Simulation summary

Q: What does DFT (r2SCAN) give for ordered KCl0.6Br0.4 in C2/m, No. 12?
A: The formation energy is -2.16 eV/atom.

Q: What does DFT (PBEsol) give for ordered Hf0.25Ti0.75 in Imm2, No. 44?
A: The formation energy is 0.03 eV/atom.

Q: What does DFT (PBEsol) give for SnPbSi4C5Ge in Cm?
A: The formation energy is 0.42 eV/atom.

Task: estimate the WC result for TiNbO4 in I-4m2.
Answer: formation energy -2.91 eV/atom